DFT results

Crystal  Symmetry  System  measured  Functional  Remark  Result
monoclinic ZnMgRb<sub>2</sub>STe<sub>2</sub>  #8  -  -  PET-OMAD-S (machine-learned potential)  -  formation enthalpy -0.96 eV/atom
trigonal Rb<sub>3</sub>ClBr<sub>2</sub>  #164  in the Cs<sub>3</sub>ClBr<sub>2</sub> lattice  -  DFT-LDA  -  calculated E<sub>g</sub>^dir 3.579 eV
tetragonal magnesium boron nitride  #123  biaxial ε<sub>∥</sub> = +1%, (001) plane  -  revPBE0  -  calculated E<sub>g</sub>^dir 2.160 eV
TlAuI2  C2/m  +0.5% uniaxial strain along [001]  -  DFT (PBEsol)  -  cell volume per atom 39.0 Å³/atom
tetragonal CdCuAgSiTe<sub>4</sub>  #82  -  -  DFT (PBEsol)  -  calculated bandgap 0.27 eV
zinc-blende cadmium selenide  -  biaxial ε<sub>∥</sub> = -3%, (110) plane  unstrained CdSe (sphalerite, F-43m): band gap = 1.7 eV (300 K, direct)  hybrid DFT (HSE06)  -  calculated bandgap 1.41 eV
rhombohedral Al<sub>4</sub>Ag  #166  uniaxial strain ε = -2% along [11-20]  -  DFT (PBEsol)  without LO-TO splitting  highest phonon wavenumber at q = 0 (without LO–TO splitting) 325 1/cm
tetragonal Pb<sub>2</sub>Co  #140  -  -  SCAN+rVV10  -  DOS near E<sub>F</sub> (about ±0.4 eV) 0.805 states/eV per atom